DFT results

crystal; space group; case; functional; electronic DOS in a window of about ±0.2 eV centered on the Fermi energy [states/eV per atom]
tetragonal SrRhGa₃; I4mm; (100) face, 8.7 Å thin film; r2SCAN; 0.591